First-principles data

Formula; Space group; Functional; Formation energy per atom [eV per atom]
Na3LaBi2; I-42d; r2SCAN+rVV10; -0.7